First-principles data

compound	space group	functional	result
LiIrTe₂ (lithium iridium telluride)	P3̄m1	r²SCAN	formation enthalpy -0.60 eV/atom
FeHfCl₆ (iron hafnium chloride)	R3̄	r2SCAN+rVV10	largest atom-resolved magnetic moment 3.54 μB; magnetisation μ_0M 0.26 T; energy change from FM to the most stable non-FM ordering 237 meV per magnetic atom
RbV₂OTe₂	P4/mmm	r²SCAN	ρ 5.35 g/cc; energy above the convex hull of competing phases -59 meV/atom; cohesive energy 4.31 eV/atom; D(E_F) 0.36 per eV per atom
Cs₂KRhF₆ (cesium potassium rhodium fluoride)	Fm3̄m	r²SCAN	rigidity modulus 20 GPa; Young's modulus E 50 GPa
LuMgGaO4	R3m	HSE06	calculated bandgap 4.60 eV
YAgO2	R-3m	r²SCAN	ρ 5.76 g/cc; energy above the convex hull of competing phases -6 meV/atom; cohesive energy 5.64 eV/atom
Si3H2(NH2)NCl6	P1	r2SCAN+D4	ρ 1.71 g/cc; energy above the convex hull of competing phases 63 meV/atom
Rb₂MgMnF₆ (rubidium magnesium manganese fluoride)	Fm3̄m	r²SCAN	largest atom-resolved magnetic moment 4.26 μB; magnetisation μ_0M 0.00 T; energy change from FM to the most stable non-FM ordering -1 meV per magnetic atom